Simulation summary

Fe2Ca3B4C4As2 [C2, no. 5] by r²SCAN -> rigidity modulus 71 GPa, modulus of elasticity in tension 176 GPa